Computed values

According to DFT (PBEsol), the solute element In at the (111)-oriented free surface of Pd (palladium) (Fm-3m, #225) (unreconstructed stepped (332) surface with 12.7 Å wide terraces separated by close-packed, {111}-microfaceted B steps, one In every 8.2 Å along the step direction) (remark: not checked against measurements) has a binding energy to the step (from its best terrace site to its best step site, positive if it gathers at steps) of 0.09 eV, a change in the step energy per length (on moving the In from the terrace to the step) of -11 meV/Å, a log10 of the ratio of its best step site's occupancy to its best terrace site's (dilute Boltzmann estimate at 25 °C) of 1.6, a log10 of the ratio of its best step site's occupancy to its best terrace site's (dilute Boltzmann estimate at 200 °C) of 1.0 and a log10 of the ratio of its best step site's occupancy to its best terrace site's (dilute Boltzmann estimate at 400 °C) of 0.7. At the optB88-vdW//rev-vdW-DF2 level, the reaction Ru(tmm)(CO)3(g) + 3 O2(g) → Ru(s) + 2 CO2(g) + 5 CO(g) + 3 H2(g) (tmm: trimethylenemethane) (remark: this method missed its lab check, putting depositions too far uphill) shows an electronic reaction energy of -7.35 eV, a reaction free energy with each gas at 1 bar (200 °C) of -11.97 eV, a reaction free energy with each gas at 1 bar (300 °C) of -12.78 eV and a reaction free energy with each gas at 1 bar (400 °C) of -13.60 eV. According to LDA on r2SCAN+rVV10 geometries, the (110)-oriented 180° domain wall in tetragonal PbTiO3 (-2% epitaxial strain, polar axis along the film normal) (remark: not checked against measurements) has a wall energy of 254.1 mJ/m². At the r2SCAN ΔSCF on r2SCAN+rVV10 geometries level, a Hf atom (in C6H18HfN3; bonded to 3 N, and to 3 O of the surface) of the adsorbed product of the step Hf(NMe2)4 → Hf(NMe2)3* + NMe2* on clean monoclinic HfO2(-111) surface (θ = 0.76 nm⁻²) (remark: its lab check passed, but had no case like this; its calibration, in a metal, may not carry over; the product may have lower forms; less sure for a transition metal in a compound) shows a core-level Hf 4f7/2 binding energy (from the vacuum level of the adsorbate-free surface, calibrated to one measured line) of 21.14 eV. According to ωB97M-V//ωB97X-D3(BJ), the gas-phase dissociation RuMe(CO)2⁺ → Ru(CO)2⁺ + CH3 (remark: not checked against measurements) has a dissociation energy at 0 K of 2.38 eV. According to ωB97M-V/C-PCM//B3LYP-D4, aq. HO2⁻ oxidation of Si(GeH3)(OH)2-GeH3 (Si-Ge bond, cluster model for SiGe) (3 additional explicit water molecules, 1 M etchant, stepwise oxidation) (remark: this method missed its lab check; the change with temperature is unreliable; ωB97M-V's barriers for Ge and SiGe are far above those from measured etch rates) has a log10 of the Eyring rate per bond in s⁻¹ (80 °C, 1 mol/L of etchant) of 7.2. At the hybrid DFT (HSE06) level, F on P's site in zinc-blende GaP (F-43m) (remark: a further charge may be stable) shows a highest stable charge of 2 e and a lowest stable charge of 0.00 e. At the scalar-relativistic r2SCAN level, an isolated neutral F–Mg atom pair (lowest state identified, spin-unrestricted SCF) shows a net number of unpaired spins (0.1 Å apart) of 3, a net number of unpaired spins (0.15 Å apart) of 1, a net number of unpaired spins (0.2 Å apart) of 1, a net number of unpaired spins (0.25 Å apart) of 1, a net number of unpaired spins (0.3 Å apart) of 3 and a net number of unpaired spins (0.35 Å apart) of 3. According to ωB97M-V//ωB97X-D3(BJ), the gas-phase ion-pair formation e⁻ + Rh(hfac)(cod) → Rh(hfac)⁻ + cod⁺ + e⁻ (cod: 1,5-cyclooctadiene, hfac: hexafluoroacetylacetonato) (remark: not checked against measurements; the double hybrid and the other functionals disagree; spin-contaminated) has a thermochemical threshold energy at 0 K of 10.59 eV. According to HSEsol, a Fe-on-Ga substitution (Fe_Ga) in wurtzite gallium nitride (charge-state-specific ground-state geometry) (remark: not checked against measurements) has a lowest principal value of the elastic dipole (positive if it expands the crystal) (charge 0) of 0.9 eV, a middle principal value of the elastic dipole (positive if it expands the crystal) (charge 0) of 1.3 eV and a highest principal value of the elastic dipole (positive if it expands the crystal) (charge 0) of 1.3 eV. At the TASK on r2SCAN+rVV10 geometries level, a short-circuited Au(111)/wurtzite Al0.67Sc0.33N(0001)/Au(111) capacitor (single-domain film of 8 cation layers, minority cations ordered in zigzag chains, sharp interfaces, fcc Au electrodes strained to the film lattice) (remark: not checked against measurements; an electrode reconstructed) shows an out-of-plane electric field in the film (negative if it opposes the polarization) of -5.0 MV/cm. According to hybrid DFT (HSE06), O interstitial in low-density amorphous InGaZnO4 (4.75 g/cm³) (at a site where it rests at charge 0 as a peroxide ion, with O bonded to Ga at 1.94 Å, Zn at 2.21 Å, and O bonded to Ga at 2.05 Å, In at 2.21 Å) (remark: a learned potential made the glass; not checked against measurements, and a related check on crystals missed; a single hole may be bound too weakly; one site in one model; includes a lasting rearrangement of the glass) has a transition level below conduction band (0/-1) of 1.20 eV, a transition level below conduction band (-1/-2) of 1.44 eV, a transition level above valence band (0/-1) of 1.51 eV and a transition level above valence band (-1/-2) of 1.27 eV.